First-principles data

| Crystal | Symmetry | Method | Average distance from the P site to its 7 nearest neighbors [Å] |
|---|---|---|---|
| monoclinic LaMg4NaP4 | P2/m | PBEsol | 2.782 |